We ran HSE06 on r2SCAN geometries on an H atom (neighbours Zn at 1.70 Å (which has 3 O), In at 2.01 Å (5 O); nearest O at 2.73 and 2.80 Å) at an O vacancy holding two H (charge +2; as one H on metal and a hydroxyl; the missing O was bonded to 2 In and 2 Zn; nearest metals Zn at 1.9 Å, In at 2.1 Å, Zn at 2.6 Å, In at 3.0 Å and In at 3.6 Å) in amorphous In-Zn oxide (In:Zn = 1:1) (remark: such values missed their lab check, which had only other elements; a learned potential made the glass) and found that its ²H quadrupole coupling C_Q (eQV_zz/h) is 0.052 MHz and its asymmetry parameter of the nuclear quadrupole interaction is 0.29.